DFT results

wurtzite zinc oxide in No. 186, O interstitial, charge +1, spin 1/2, about C1 symmetry, nucleus: Zn with 4 O at 1.92 to 2.10 Å, 2.1 Å from the atom with the most spin
functional: PBEsol on HSE06 geometries
quadrupole coupling eQVzz/h of ⁶⁷Zn: 40.5 MHz
net spin on the atom (in its Voronoi cell): 0.022 electrons

InGaZnO4 in P2/m, Mg on Zn's site next to interstitial O, Ga and Zn ordered in rows, charge +1, spin 1/2, about Cs symmetry, nucleus: Zn with 4 O at 1.98 to 2.00 Å, 3.08 Å from the atom with the most spin, mean of 2 alike
functional: r2SCAN on HSE06 geometries
quadrupole coupling eQVzz/h of ⁶⁷Zn: 5.39 MHz
net spin on the atom (in its Voronoi cell): 0.000 electrons